First-principles data

Q: What does DFT (PBEsol) give for BaCuLiO2 (Imma) (superlattice with 1/1 periodicity)?
A: The atomic volume is 15.9 Å^3/atom.

Q: What does DFT (r2SCAN) give for Ag2GaInZn2 (Pm)?
A: The atomic volume is 17.7 Å^3/atom.